First-principles data

Formula; Symmetry; Theory; Result
Ba3Ag3Au2; P-62m; r2SCAN meta-GGA; magnetic moment per atom 0.0 μB per atom
Mo3ZrN4; Pm-3m; DFT (PBEsol); "mass per unit volume 8.74 g/cm³; energy above the lowest-energy combination of other phases 317 meV atom⁻¹; electronic density of states at the Fermi level N(EF) 0.70 per eV per atom"
SnHgBa; P63/mmc; r²SCAN+rVV10; magnetic moment per atom 0.0 μB per atom
TaCu2RbTe4; Ama2; Boltzmann equation in r²SCAN; "Wigner coherence term as a fraction of the total lattice thermal conductivity at 300 K (r2SCAN, Boltzmann transport) 24.71 %; lattice thermal conductivity anisotropy ratio κ_max/κ_min at 300 K (BTE, r2SCAN) 2.96; lowest principal lattice thermal conductivity at 300 K from the phonon Boltzmann equation with r2SCAN force constants 0.16 W m⁻¹ K⁻¹; average relative linewidth ⟨Γ/ω⟩ at 300 K from the r2SCAN phonon Boltzmann equation 6.98 %; average κL (r2SCAN, 300 K) 0.31 W m⁻¹ K⁻¹"